Simulation summary

| Formula | Method | Remark | Result |
|---|---|---|---|
| single Au atom on free-standing monolayer 1H-WSe2 with a single W vacancy | rev-vdW-DF2 on r²SCAN+rVV10 geometries | the same calculation in r2SCAN+rVV10 missed its lab check | binding energy at the most stable site, relative to the free atom (positive = bound) 3.22 eV; penetration transition-state energy vs. free atom -3.17 eV; energy change from an adatom on the pristine sheet to the most stable site -2.36 eV; transition-state energy for passing through the sheet, relative to an adatom on the pristine sheet -2.30 eV |
| single Co atom on a freestanding h-BN monolayer with a tetravacancy made by removing one boron atom and its three nearest neighbours | HSE06+rVV10 on r²SCAN+rVV10 geometries | the same calculation in r2SCAN+rVV10 missed its lab check | binding energy at the most stable site, relative to the free atom (positive = bound) 2.24 eV; energy change from an adatom on the pristine sheet to the most stable site -1.98 eV |